Computed values

RbK2NaCl4 in P2/m / QSGW / calculated direct gap Eg,dir: 8.838 eV
CsScSe2 in P-3m1 / DD-RSH-CAM / calculated direct gap Eg,dir: 2.833 eV
AgCu2SbO4 in I-42m / B1WC (remark: doubtful) / calculated direct gap Eg,dir: 0.745 eV
Ca4BiTe2I in I4/mmm / hybrid DFT (HSE06) / calculated direct gap Eg,dir: 1.760 eV / harmonic average of the effective mass of holes over crystal directions: 0.438 mₑ
GaB2P2Sb in P3m1 / vdW-DF3-opt2 / calculated direct gap Eg,dir: 0.401 eV
K5PS in P4/mmm / PBEsol+D3(BJ) / calculated direct gap Eg,dir: 0.856 eV
Cd2Zn3Se5 in I-4m2 / r2SCAN0 / calculated direct gap Eg,dir: 2.849 eV
Pb6CdSe7 in I4/mmm, +1% biaxial strain in the (110) plane, other dimensions held / GW (G0W0 from r2SCAN) / calculated direct gap Eg,dir: 1.005 eV